Simulation summary

SiO2 on Si(001) (model 2), Si atom (bonded to 1 H at 1.50 Å, 1 O at 1.74 Å and 3 Si at 2.39 to 2.50 Å; bonded to the added H; 0.8 Å into the Si from the interface) at interstitial H (charge -1; at the interface) in a stack / HSE06 ΔSCF (remark: atoms' shifts narrowly missed their lab check; one small model of the interface; the frozen core made Si's shifts 12% too large in test molecules) / core-level Si 2p binding-energy shift (relative to the same atom without the defect): -0.80 eV